Calculated properties

benzotriazole adsorbed on hydroxylated α-Al2O3(0001), with 15.3 bridging OH per nm², molecular adsorption, coverage 0.73 nm⁻²; HSE06-D3//r2SCAN+rVV10 (remark: not checked against measurements); adsorption energy, defined as E(adsorbate/surface) − E(surface) − E(free adsorbate): -1.08 eV
SiMe3Cl adsorbed on dried amorphous SiO2, with strained, exposed Si and 1.4 free OH per nm², molecular adsorption, coverage 0.69 nm⁻²; HSE06-D3//r2SCAN+rVV10 (remark: the same calculation in r2SCAN+rVV10 missed its lab check; one small patch, and a learned potential made the glass; the surface is metastable, as it has a lower form); adsorption energy, defined as E(adsorbate/surface) − E(surface) − E(free adsorbate): -0.82 eV
F-precovered Mo(321) (10.8 F per nm²) with adsorbed H2, supercell area of 1.11 nm²; RPBE//rev-vdW-DF2 (remark: the same calculation in rev-vdW-DF2 missed its lab check on clean surfaces); energy of adsorption (negative = exothermic): 0.01 eV
NF3 on Si(100)(2×1) with a single OH and a single H on each dimer, the OH groups aligned on one side of the row, molecular adsorption, coverage 0.85 nm⁻²; RPBE-D3//r2SCAN+rVV10 (remark: not checked against measurements; at best metastable, as a reacted form is lower in r2SCAN+rVV10); adsorption energy, defined as E(adsorbate/surface) − E(surface) − E(free adsorbate): -0.07 eV
GaEt3 adsorbed on fluorinated monoclinic HfO2(001), with 7.6 bridging F per nm², molecular adsorption, coverage 0.95 nm⁻²; ωB97M-V//r2SCAN+rVV10 (remark: not checked against measurements; one of several forms of this termination; the surface is metastable, as it has a lower form); adsorption energy, defined as E(adsorbate/surface) − E(surface) − E(free adsorbate): -1.48 eV
CH4 adsorbed on bare monoclinic ZrO2(-111), coverage 0.75 per nm², intact; HSE06-D3//r2SCAN+rVV10; adsorption energy, defined as E(adsorbate/surface) − E(surface) − E(free adsorbate): -0.31 eV